Calculated properties

GGA-PBEsol predicts that the (11-20) surface of KCuTe (space group P63/mmc) (11.0 Å film) has an E_vac − E_CBM of 2.63 eV.